First-principles data

crystal & symmetry & theory & result \\
\hline
Ca2Zn2Ga & C2/c & r2SCAN meta-GGA & Zn NQCC (absolute value) 7.70 MHz; Zn NQR frequency ν_NQR (highest line) 2.18 MHz; EFG tensor eigenvalue Vzz for Ga -2.18 ×10²¹ V/m²; quadrupole asymmetry parameter for gallium 0.44; Ga NQCC (absolute value) 8.99 MHz; Ga NQR frequency ν_NQR (highest line) 4.64 MHz \\
RbNiCr2O8 & P-3 & r2SCAN+U & hole eff. mass (ab plane) 2.4 m_0; m*h,∥c 14 m_0 \\